Calculated properties

monoclinic HfO2 [P21/c], Ir replacing Hf, spin-polarized, total moment 1 μB at charge state -4 and 0 μB at charge state -5, not the lowest-energy structure but a metastable one at charge state -5; DD-r2SCAN (remark: one charge is never the lowest (negative U); an unsure charge correction; such values missed their lab check); vertical photoionization energy (electron release from charge -5) 2.15 eV
β-Si3N4, Nb replacing Si, total magnetic moment 1 μB for q = -2 and 0 μB for q = -3; HISS (remark: one charge is never the lowest (negative U); such values missed their lab check); vertical photoionization energy (electron release from charge -3) 2.28 eV; vertical emission energy if radiative (hole capture at charge -3) 4.35 eV
β-Ga2O3 [C2/m], Mn replacing Ga, gallium site having 6 oxygen neighbours, mean distance 2.00 Å, excess of spin-up over spin-down worth 3 μB at charge +1 and 4 μB at charge 0; r²SCAN (remark: such energies were too low in their lab check); vertical photoionization energy (electron release from charge 0) 2.30 eV
sapphire (Al2O3), Br replacing O, total magnetic moment 1 μB for q = 0 and 0 μB for q = -1; HISS (remark: one charge is never the lowest (negative U); such values missed their lab check); vertical photoionization energy (electron release from charge -1) 3.42 eV; vertical emission energy if radiative (hole capture at charge -1) 6.02 eV
α-quartz SiO2 [P3221], H at an interstitial site complexed with H at an interstitial site, total magnetic moment 1 μB for q = -1 and 0 μB for q = -2; HISS (remark: one charge is never the lowest (negative U); the pair isn't bound at some charges; such values missed their lab check); vertical photoionization energy (electron release from charge -2) 5.14 eV; vertical emission energy if radiative (hole capture at charge -2) 3.84 eV
monoclinic ZrO2 [P21/c], Ge replacing Zr, total magnetic moment 0 μB for q = 0 and 1 μB for q = -1; HSE06 (remark: one charge is never the lowest (negative U); such energies were too low in their lab check); vertical photoionization energy (electron release from charge -1) 3.21 eV
diamond cubic Si [Fd-3m], B on Si's site next to Zn on Si's site, net spin 0 μB at charge -1 and 1 μB at charge -2; r²SCAN (remark: the pair isn't bound at some charges; such energies were too low in their lab check); vertical photoionization energy (electron release from charge -2) 0.36 eV; vertical emission energy if radiative (hole capture at charge -2) 0.41 eV
wurtzite GaN [P63mc], interstitial Rh, net spin 2 μB at charge +1 and 1 μB at charge 0; HSE06 (remark: such energies were too low in their lab check); vertical photoionization energy (electron release from charge 0) 2.08 eV; vertical emission energy if radiative (hole capture at charge 0) 1.13 eV
ordered Hf0.5Zr0.5O2 [Pc], H at an interstitial site, total magnetic moment 1 μB for q = 0 and 0 μB for q = -1; DD-r2SCAN (remark: one charge is never the lowest (negative U); a lower electronic state was found; such values missed their lab check); vertical photoionization energy (electron release from charge -1) 5.31 eV
4H-SiC [P63mc], Cl on C's site next to a vacancy of C, on the hexagonal site of C and the hexagonal site of C, net spin 1 μB at charge 0 and 0 μB at charge -1; r²SCAN (remark: such energies were too low in their lab check); vertical photoionization energy (electron release from charge -1) 0.71 eV; vertical emission energy if radiative (hole capture at charge -1) 1.90 eV